Simulation summary

La3TaO7 [P-1] by r2SCAN => mean Bader basin volume (La) 18.7 Å³, mean Bader basin volume (Ta) 9.2 Å³, mean Bader basin volume (O) 14.7 Å³
Na2LaScTe4 [P2/m] by r2SCAN+rVV10 => mean Bader basin volume (Na) 10.2 Å³, mean Bader basin volume (La) 22.9 Å³, mean Bader basin volume (Sc) 12.4 Å³, mean Bader basin volume (Te) 48.9 Å³
Mn4CuGaC2 [P-6m2] by r2SCAN => mean Bader basin volume (Mn) 9.9 Å³, mean Bader basin volume (Cu) 15.1 Å³, mean Bader basin volume (Ga) 16.0 Å³, mean Bader basin volume (C) 9.3 Å³
LaNiCuAs2 [I-4m2] by r2SCAN => mean Bader basin volume (La) 21.8 Å³, mean Bader basin volume (Ni) 13.3 Å³, mean Bader basin volume (Cu) 12.7 Å³, mean Bader basin volume (As) 21.2 Å³
Mn2Au6In [C2/m] by r2SCAN => mean Bader basin volume (Mn) 11.4 Å³, mean Bader basin volume (Au) 20.1 Å³, mean Bader basin volume (In) 15.3 Å³
Sr4AsSe2 [Cmcm] by r2SCAN+rVV10 => mean Bader basin volume (Sr) 22.3 Å³, mean Bader basin volume (As) 51.7 Å³, mean Bader basin volume (Se) 41.6 Å³
Th2OsAg [P2_1/m] by r2SCAN => mean Bader basin volume (Th) 24.1 Å³, mean Bader basin volume (Os) 28.0 Å³, mean Bader basin volume (Ag) 25.3 Å³
La14YAl [P4/mmm] by r2SCAN => mean Bader basin volume (La) 35.2 Å³, mean Bader basin volume (Y) 30.8 Å³, mean Bader basin volume (Al) 35.7 Å³